Task: estimate the r2SCAN meta-GGA result for Sc$_6$MgAl (space group P4/mmm).
Answer: wavelength (dip in reflectance) 450 nm and reflectance (dip in reflectance) 41 %

Task: estimate the r2SCAN meta-GGA result for TiAsSe (space group Immm).
Answer: wavelength (dip in reflectance) 570 nm and reflectance (dip in reflectance) 48 %

Q: What does r2SCAN meta-GGA give for La$_2$MgRh$_4$Ge$_3$ (space group P-4m2)?
A: The wavelength (dip in reflectance) is 670 nm and the reflectance (dip in reflectance) is 46 %.

Task: estimate the r2SCAN+rVV10 result for La$_2$PdSb$_2$ (space group P6$_3$mc).
Answer: wavelength (dip in reflectance) 460 nm and reflectance (dip in reflectance) 36 %

Task: estimate the r2SCAN meta-GGA result for ZrAuZn$_3$ (space group P2$_1$/m).
Answer: wavelength (dip in reflectance) 540 nm and reflectance (dip in reflectance) 47 %

Q: What does r2SCAN meta-GGA give for GaHfTe (space group P4/nmm)?
A: The wavelength (dip in reflectance) is 600 nm and the reflectance (dip in reflectance) is 33 %.

Task: estimate the r2SCAN meta-GGA result for Ca$_2$ScAg$_2$ (space group P4/mbm).
Answer: wavelength (dip in reflectance) 690 nm and reflectance (dip in reflectance) 63 %

Task: estimate the r2SCAN+rVV10 result for ordered Ta$_{0.5}$Nb$_{0.5}$S$_2$ (space group P-6m2).
Answer: wavelength (dip in reflectance) 610 nm and reflectance (dip in reflectance) 27 %

Task: estimate the r2SCAN meta-GGA result for AuGaAl (space group P4/nmm).
Answer: wavelength (dip in reflectance) 530 nm and reflectance (dip in reflectance) 45 %

Task: estimate the r2SCAN+rVV10 result for SrAu$_2$Bi$_4$ (space group Cmmm).
Answer: wavelength (dip in reflectance) 420 nm and reflectance (dip in reflectance) 50 %

Task: estimate the r2SCAN meta-GGA result for Ca$_2$RhGa (space group P2$_1$/m).
Answer: wavelength (dip in reflectance) 580 nm and reflectance (dip in reflectance) 49 %

Q: What does r2SCAN meta-GGA give for Sc$_4$Pd$_2$Ag (space group R-3m)?
A: The wavelength (dip in reflectance) is 460 nm and the reflectance (dip in reflectance) is 29 %.